PBEsol run on TiNbMoCu (F-43m), -0.5% biaxial strain parallel to (001) finished: volume = 15.1 Å³ per atom